Computed values

crystal & space group & method & result \\
\hline
Ti3CuGa3 & C2/m & r2SCAN & G-modulus 64.2 GPa; modulus of elasticity 164 GPa; Poisson's ratio (μ) 0.28; ρ 6.43 g/cm3; bulk modulus B 124 GPa; A$_U$ 1.0 \\
C$_8$H$_4$IMnO$_3$ & P2$_1$2$_1$2$_1$, orthorhombic & r2SCAN+rVV10 & mean Bader charge on manganese atoms 1.04 e; mean Bader charge on hydrogen atoms 0.13 e; mean Bader charge on carbon atoms 0.24 e; mean Bader charge on oxygen atoms -1.23 e; mean Bader charge on iodine atoms 0.21 e \\
RbMnSeCl6 & P1 & r2SCAN+U+rVV10 & energy above the convex hull 157 meV atom⁻¹; ρ 2.79 g/cm3 \\
CaBi$_2$Cu$_2$O$_4$Te$_2$ & I4/mmm, tetragonal & r2SCAN+rVV10 & reflectance dip wavelength 600 nm; dip reflectivity R$_{dip}$ 7 % \\